Simulation summary

O1 Sn1 [P4/nmm], brittle cleavage parallel to the (001) crystallographic plane, litharge structure, cleaved between atomic planes 2.48 Å apart, Sn-terminated on both faces by r2SCAN+rVV10 -> P-wave modulus perpendicular to the plane 29 GPa